{"compound": "BaPb2Te2Se", "space_group": "Immm", "method": "PET-OMat-S (machine-learned potential)", "minimum optical phonon frequency ω_min at the Γ point (imaginary modes negative) [cm^-1]": 19.62}
{"compound": "Ti4Si5Ge3", "space_group": "Cm", "method": "r²SCAN", "crystallographic density D_x [g/cm³]": 5.109, "average nearest-neighbor distance [Å]": 2.531, "unit cell dimension a [Å]": 7.141, "cell length b [Å]": 7.195, "cell parameter along the c axis [Å]": 7.182, "conventional-cell β [deg]": 104.4}
{"compound": "Pd2Bi", "space_group": "Cmc21", "method": "r²SCAN", "crystallographic density D_x [g/cm³]": 12.27, "average nearest-neighbor distance [Å]": 2.755, "unit cell dimension a [Å]": 3.513, "cell length b [Å]": 18.21, "cell parameter along the c axis [Å]": 7.141, "mean first-shell distance at the Bi site [Å]": 2.821}
{"compound": "sulfuryl chloride (SO2Cl2)", "space_group": "Fdd2", "system": "P = 4 GPa", "method": "HSE06+D3", "first-shell O bond distance (max.) [Å]": 1.406, "volume strain ε_V [%]": -20.57}
{"compound": "Rb2NbBr4I2", "space_group": "I4/mmm", "method": "MS2", "remark": "doubtful: it includes the strain energy of another functional's geometry", "E_form [eV/atom]": -1.31}
{"compound": "KAuCdTe2", "space_group": "P2/c", "method": "r2SCAN+rVV10", "remark": "doubtful: it includes the strain energy of another functional's geometry", "E_form [eV/atom]": -0.60}
{"compound": "CuCoSnSe4", "space_group": "Imma", "system": "(001) in-plane biaxial strain of +3%", "method": "GGA-PBEsol", "electronic density of states near the Fermi level (within about 0.4 eV) [states/eV per atom]": 0.417, "E_strained − E_unstrained [meV atom⁻¹]": 11.97, "mean in-plane stress σ_∥ (positive = tensile) [GPa]": 3.012}
{"compound": "CoIrGe2", "space_group": "P21", "system": "uniaxially strained by -0.8% along [001]", "method": "mBEEF", "electronic density of states near the Fermi level (within about 0.2 eV) [states/eV per atom]": 0.326}
{"compound": "CaLa2MnO6", "space_group": "R-3", "method": "PBEsol+SOC", "magnetization M [μ_B/atom]": 0.30}
{"compound": "LaTa2Ge2", "space_group": "I4/mmm", "method": "GGA-PBEsol", "E_form [eV/atom]": -0.56}
{"compound": "Ta2Pt2AlIn", "space_group": "P-4m2", "method": "r²SCAN", "G_Hill [GPa]": 81.20, "Young's modulus E in the Hill approximation [GPa]": 212.1, "elastic stiffness c11 [GPa]": 299.4, "elastic stiffness c12 [GPa]": 108.5, "elastic stiffness c13 [GPa]": 139.6}
{"compound": "Hf3TiS4Se4", "space_group": "P-3m1", "system": "+1.5% (0001) biaxial strain, out-of-plane dimension fixed", "method": "r2SCAN+D3(BJ)", "E_strained − E_unstrained [meV atom⁻¹]": 4.692, "mean in-plane stress σ_∥ (positive = tensile) [GPa]": 2.340}
{"compound": "MoNbGe2", "space_group": "P-6m2", "system": "P = 5 GPa", "method": "v2-sregTM", "calculated VBM–CBM gap [eV]": 0.00}
{"compound": "HfVO4", "space_group": "C2/m", "system": "(001) in-plane biaxial strain of +0.8%", "method": "GGA-PBEsol", "maximum spin magnetic moment on a single atom [Bohr magnetons]": 0.967, "E_strained − E_unstrained [meV atom⁻¹]": 1.420, "mean in-plane stress σ_∥ (positive = tensile) [GPa]": 2.505}
{"compound": "Ru2PdNi3GeSi2", "space_group": "Ama2", "system": "P = 3 GPa", "method": "r²SCAN", "electronic density of states near the Fermi level (within about 0.4 eV) [states/eV per atom]": 0.561}
{"compound": "MgMn2Zn3S2Se4", "space_group": "Cm", "system": "same cell size and shape as MgZn3Cd2S2Se4", "method": "GGA-PBEsol", "magnetization M [μ_B/atom]": 0.83}
{"compound": "B2 ruthenium aluminide", "system": "(110) in-plane biaxial strain of -0.8%", "method": "r²SCAN", "crystallographic density D_x [g/cm³]": 8.101, "average nearest-neighbor distance [Å]": 2.562, "distance from ruthenium to the closest atom in its first coordination shell [Å]": 2.562, "first-shell Ru bond distance (max.) [Å]": 2.586, "strain perpendicular to the (110) plane [%]": 0.562, "observed": "unstrained RuAl (B2, Pm-3m): density 7.95 g/cm³"}
{"compound": "CrFe2Al", "space_group": "F-43m", "method": "r²SCAN", "electronic density of states near the Fermi level (within about 0.2 eV) [states/eV per atom]": 0.870, "mean magnitude of the group velocity on the Fermi surface [10⁵ m/s]": 1.994, "spin polarization near the Fermi level [%]": 29.13, "G_Hill [GPa]": 75.28, "Young's modulus E in the Hill approximation [GPa]": 186.0, "elastic stiffness c11 [GPa]": 167.6}
{"compound": "C5H5BO4", "space_group": "P21/c", "system": "+2.4% (001) biaxial strain, out-of-plane dimension fixed", "method": "DD-RSH-CAM", "calculated VBM–CBM gap [eV]": 5.51}
{"compound": "lithium potassium molybdate (KLiMoO4)", "space_group": "I-4", "method": "HSE03", "remark": "doubtful", "conduction-band effective mass [m_0]": 2.83}
{"compound": "orthorhombic AgCNS", "space_group": "Pnnm", "system": "+2% strain along [001], no Poisson relaxation", "method": "GGA-PBEsol", "direction-averaged hole mass m_h (harmonic mean) [m_0]": 0.746, "E_strained − E_unstrained [meV atom⁻¹]": 0.296, "tension-positive uniaxial stress [GPa]": 0.413}
{"compound": "RbSc5Te8", "space_group": "C2/m", "system": "uniaxially strained by +1% along [100]", "method": "HSE", "calculated VBM–CBM gap [eV]": 1.11}
{"compound": "CuAuBi2Te6", "space_group": "Cm", "system": "uniaxially strained by +0.8% along [001]", "method": "CHGNet 0.3.0 (machine-learned potential)", "remark": "doubtful: it relaxed to a cell whose proportions differ from the given one's by over 8%", "volume per atom [Å³ per atom]": 32.7}
{"compound": "TiMo2TaS8", "space_group": "P-6m2", "method": "rev-vdW-DF2", "volume per atom [Å³ per atom]": 18.5}
{"compound": "InSbSe2", "space_group": "R-3m", "method": "r²SCAN", "volume per atom [Å³ per atom]": 27.2}
{"compound": "Mg2InSbO6", "space_group": "R3", "system": "+2% strain along [0001], no Poisson relaxation", "method": "HSE", "average nearest-neighbor distance [Å]": 2.021, "distance from indium to the closest atom in its first coordination shell [Å]": 2.113, "first-shell In bond distance (max.) [Å]": 2.278}
{"compound": "Sc2VPO8", "space_group": "I-4m2", "system": "P = 6 GPa", "method": "AM05", "direction-averaged hole mass m_h (harmonic mean) [m_0]": 4.059}
{"compound": "TaNbAs2", "space_group": "Pc", "method": "GGA-PBEsol", "E_form [eV/atom]": -0.68}
{"compound": "Sc2MnTiO6", "space_group": "R3", "method": "optB88-vdW+U", "maximum spin magnetic moment on a single atom [Bohr magnetons]": 4.554}
{"compound": "SnTiSe4", "space_group": "C2", "method": "rev-vdW-DF2", "electronic density of states near the Fermi level (within about 0.4 eV) [states/eV per atom]": 0.329}
{"compound": "MnAt2", "space_group": "C2/m", "method": "DFT-LDA", "magnetization M [μ_B/atom]": 0.00}
{"compound": "CaNiSi2", "space_group": "P63/mmc", "system": "uniaxially strained by +2% along [0001]", "method": "GGA-PBEsol", "electronic density of states near the Fermi level (within about 0.2 eV) [states/eV per atom]": 0.320, "E_strained − E_unstrained [meV atom⁻¹]": 2.010, "tension-positive uniaxial stress [GPa]": 1.885}